compound  symmetry  case  functional  remark  result
amorphous In-Ga-Zn oxide (In:Ga:Zn = 4:2:3)  -  O atom (bonded to 2 In and 1 Zn; 2.98 Å from the defect) at interstitial H (charge -1; as a hydroxyl; nearest metals In at 2.3 Å, Zn at 2.5 Å, In at 2.6 Å, Zn at 2.8 Å and In at 2.9 Å)  HSE06 on r2SCAN geometries  such values missed their lab check; a learned potential made the glass; metals trap two of the electrons, and in HSE06 such forms are almost never as stable as charge +1; includes a lasting rearrangement of the glass  ¹⁷O quadrupolar coupling constant C_Q 5.80 MHz
CF4 on amorphous Si3N4 (4.3 NH2 and 4.3 NH per nm²)  -  molecular adsorption, coverage 0.86 nm⁻²  HSE06-D3//r2SCAN+rVV10  not checked against measurements; one small patch, and a learned potential made the glass; the surface is metastable, as it has a lower form  E_ads (negative for stable adsorption) -0.21 eV
amorphous hydrogenated silicon carbonitride (a-SiCN:H) containing 39 at.% hydrogen (Si36N22C28H54 model)  -  reaction Si-H + H2 → Si-H + H2 of one molecule with one Si-H bond, one representative site: d(Si–H) = 1.5 Å, attacked Si neighbors 1 H + 1 N + 2 C, leaving H neighbors 1 Si  transition-state theory on r2SCAN+rVV10  not checked against measurements; the glass is a bond-switching model; other bonds change too; may be several orders of magnitude too high; no tunnelling or back reaction  log₁₀ k (k in s⁻¹, from the reactant complex, 25 °C) -34.9; log10(r/s⁻¹) for the per-bond rate r at 25 °C and an equilibrium gas pressure of 1 bar -36.5
intralayer Te interstitial in free-standing monolayer 2H-MoTe2  -  -  r2SCAN+rVV10 + SOC  the same atoms are lower as another defect; an unsure charge correction; such values missed their lab check  ε(2-/1-) − Ev 1.64 eV; Ec − ε(2-/1-) -0.60 eV; charge-state transition energy E(-1/-2) on the absolute vacuum scale -3.31 eV
one Ag atom on free-standing monolayer 1T-HfS2 with two S vacancies, one in each face and as close as they can be  -  -  r2SCAN+rVV10  this method missed its lab check  binding energy at the most stable site, relative to the free atom (positive = bound) 3.13 eV; energy at the top of the pass-through barrier, relative to the atom far from the sheet -1.57 eV; energy at the most stable site relative to bulk Ag 0.03 eV; transition-state energy for passing through the sheet, relative to bulk Ag 1.60 eV; energy of the lowest-energy site referenced to the adatom on the pristine sheet -1.67 eV; transition-state energy of through-layer migration, adatom on the pristine layer as reference -0.11 eV
cubic GaPtLi2  F-43m, no. 216  (001)-oriented single crystal, current in the (001) plane at 90° to [110], completely diffuse boundary scattering at the surfaces  r2SCAN + a Boltzmann size-effect model  not checked against measurements; its bulk resistivity comes from a calculation that missed its lab check  ρ_film (5 nm, 295 K) 18.6 μΩ·cm; ρ_film (10 nm, 295 K) 13.7 μΩ·cm; ρ_film (20 nm, 295 K) 11.0 μΩ·cm
the gas-phase reaction CH3C(O)OH + SiCl(OSiH3)3 → HCl + Si(OSiH3)3(OC(O)(CH3))  -  second reactant: a molecular model of a chloride; surface modeled: silica  transition-state theory with Eckart tunneling on PBE0-D3(BJ)//ωB97X-D3(BJ)  not checked against measurements  decadic logarithm of the reaction rate constant in cm³ per molecule per second at 100 °C in the high-pressure limit -26.3; decadic logarithm of the reaction rate constant in cm³ per molecule per second at 200 °C in the high-pressure limit -24.3; decadic logarithm of the reaction rate constant in cm³ per molecule per second at 300 °C in the high-pressure limit -22.9; decadic logarithm of the reaction rate constant in cm³ per molecule per second at 400 °C in the high-pressure limit -21.9
Ir  Fm-3m  free-standing 1.09 nm thick (110) film, 8 atomic layers, with 9.5 H atoms/nm² adsorbed in an ordered layer on the top face, 300 K, current along [1-10]  r2SCAN  not checked against measurements  ballistic-limit G/W (chemical potential shift Δμ = -0.2 eV) 19.1 G₀/nm; ballistic-limit G/W (chemical potential shift Δμ = -0.1 eV) 22.0 G₀/nm; ballistic-limit G/W (chemical potential shift Δμ = +0.1 eV) 20.8 G₀/nm; ballistic-limit G/W (chemical potential shift Δμ = +0.2 eV) 21.9 G₀/nm
InGaZnO4 in the amorphous state  -  reaction In-O + H2O → In-OH + H-O of one molecule with one In-O bond, single 2.13 Å bond chosen for low ETS, 5 O around the attacked In, 1 Ga and 2 In around the leaving O, whose other bonds make 94° and 120° with this one  transition-state theory on r2SCAN+rVV10  not checked against measurements; a learned potential made the glass; other bonds change too; may be several orders of magnitude too high; the search is unsure in glasses with a metal; the attacked bond doesn't fully break; no tunnelling or back reaction  log10(r/s⁻¹) for the per-bond rate r at 25 °C and an equilibrium gas pressure of 1 bar 1.0
grain-boundary In in bcc Mo, S3 (111)[1-10] symmetric tilt boundary  -  solute coverage of one atom per 0.69 nm²  RPBE  only its sign in r2SCAN was checked against measurements  solute-induced change in the work of separation per solute atom in the Rice-Wang model, lowest-energy site on either fracture surface (negative = embrittling) -1.24 eV
trisilylamine adsorbed on bare Si(100), with buckled dimers (p(2×2))  -  molecular adsorption, coverage 0.85 nm⁻²  ωB97M-V//r2SCAN+rVV10  the same calculation in r2SCAN+rVV10 missed its lab check; at best metastable, as a reacted form is lower in r2SCAN+rVV10  E_ads (negative for stable adsorption) -1.28 eV
4H-SiC  -  Sr(Si) defect, 4H structure, k site of the Si sublattice, defect charge -2, phonon-carrier scattering excluded, isotropic average  HSE06 (partly with r2SCAN force constants) + T-matrix and Boltzmann transport  the same calculation in r2SCAN missed its lab check on dopants that give free carriers; the defect's scattering is probably a little low; may not be converged in the phonon mesh; from a small supercell, whose images affect the defect strongly  κL at room temperature with 1 × 10¹⁷ defects/cm³ 467 W/m-K; lattice thermal conductivity at room temperature for a defect concentration of 1 × 10¹⁸ cm⁻³ 440 W/m-K; κph (T = 300 K, n_def = 1 × 10¹⁹ cm⁻³) 332 W/m-K; κ_latt(300 K) at a defect concentration of 1×10²⁰ cm⁻³ 147 W/m-K
gas-phase reaction Hf(NH2)(NMe2)3 → Hf(NMe2)3 + NH2  -  -  CCSD(T)//PBE0-D3(BJ)  not checked against measurements  bond-breaking enthalpy at 298 K 442.0 kJ mol⁻¹
freestanding Hf0.5Zr0.5O2 membrane with (010) faces and 4 cation layers, derived from the polar oIII polymorph (Pca2_1)  -  spontaneous polarization along c, Hf and Zr on alternating atomic planes, 2:1 F-for-O exchange, 2 O replaced per 27 Å² of each surface  HSE06 on r2SCAN+rVV10 geometries  not checked against measurements; it may have no barrier to the lower form; only metastable; the k-mesh can miss a band edge  ionization potential (IP) at the face with the higher vacuum level 10.79 eV; surface ionization potential on the side where the vacuum level lies lower 8.53 eV; electron affinity Eea of the termination with the higher vacuum energy 5.18 eV; electron affinity of the surface with the lower vacuum level 2.92 eV; calculated Eg (counting any surface states) 5.6 eV
dissociation step [Ru(OH)3(H2O)3]⁺ = [Ru(OH)4(H2O)2] + H⁺ (aqueous)  -  -  PBE0-D3(BJ)/SMD//B3LYP-D4 with 12 explicit outer waters  the same calculation in ωB97M-V/SMD missed its lab check; the method's mean absolute error on like measurements is 2.2 log units  ionisation constant pKa at 25 °C 1.5
densified amorphous SiO2  -  one CH4 molecule, at one cell's bottleneck, in a ring of 10 Si and 10 O atoms, centred 2.04 Å from the nearest atom of the undisturbed glass, closest contact H to O 2.18 Å  r2SCAN+rVV10  not checked against measurements; the glass is a bond-switching model  permeation barrier (highest point on the lowest-barrier path through the glass, relative to the free gas) 2.02 eV; diffusion barrier (highest point on the lowest-barrier path through the glass, relative to the lowest-energy site) 2.24 eV; ZPVE contribution to the permeation energy barrier 0.15 eV
monoclinic HfO2  -  Hg(Hf) defect, charge -2, atom: O with 2 Hf at 1.96 to 2.05 Å and 1 Hg at 2.22 Å, 2.2 Å from the defect  r2SCAN  -  O Bader charge q (ground state) -1.22 e; shift in the QTAIM atomic charge of O from its value in the defect-free crystal 0.07 e
gaseous Zr(O)H  -  name: hydridooxozirconium  ωB97X-D3(BJ)  -  vibrational zero-point energy 0.197 eV
monolayer MoSe2 capped with one MoSSe layer (Se-Mo-S, S facing up) in AbA BaB stacking order  -  anion positions in capital letters, lowest plane first, strained to remove the lattice mismatch  optB86b-vdW  not checked against measurements  potential step ΔV (upper minus lower vacuum) -744.1 mV; interlayer shear mode frequency in the rigid-layer approximation 19.2 cm⁻¹; layer-breathing mode (LBM) frequency for rigid layers 32.0 cm⁻¹
amorphous In-Zn oxide (In:Zn = 1:1)  -  Zn atom (bonded to 4 O at 1.91 to 2.03 Å), defect-free, quenched sample 2  LAK on r2SCAN geometries  such values missed their lab check; a learned potential made the glass  ⁶⁷Zn NQCC (C_Q) -13.5 MHz
NbCl5* + SiI3* → NbCl4* + SiClI3* on NbSi2(10-12) (Si termination)  -  -  r2SCAN+rVV10//rev-vdW-DF2  this method puts whole depositions too far uphill  ΔrE for separately adsorbed species 0.69 eV
SiCl(CH3)3(ads) → Si(CH3)3(ads) + Cl(ads) on the Ni(111) surface  -  -  harmonic transition-state theory on optB88-vdW//rev-vdW-DF2  the same calculation in rev-vdW-DF2 missed its lab check on barriers  log10(k1/s⁻¹), forward step, T = 200 °C 4.0; log10(k1/s⁻¹), forward step, T = 300 °C 5.4; log10(k1/s⁻¹), forward step, T = 400 °C 6.4; base-10 logarithm of the per-site reverse rate constant in s⁻¹ at 300 °C and unit coverages 0.2; log10 of the reactive sticking coefficient at 300 °C -4.9
the gas-phase dissociation RuCl3 → RuCl2 + Cl  -  -  r2SCAN-D4//ωB97X-D3(BJ)  not checked against measurements  bond dissociation energy at 0 K 2.79 eV
gas-phase reaction Al(CH3)3 + SiH3OH → Al(OSiH3)(CH3)2 + CH4  -  second reactant: a molecular model of a lone silanol, in its smallest model; surface modeled: silica  ωB97X-D3(BJ)  -  Al-O distance (new bond, first product) 1.70 Å; MBO of the newly formed Al–O bond in product 1 1.10; Al Hirshfeld charge (first product) 0.65 e; r(H–C) for the bond formed in the second product 1.10 Å; H–C Mayer bond order in the second product (new bond) 1.00